DFT results

Formula; Space group; Theory; Bulk modulus [GPa]
Ca2CuGa; P2_1/m, monoclinic; DFT-r2SCAN; 39
VSCl; C2/m, monoclinic; r2SCAN+D4; 32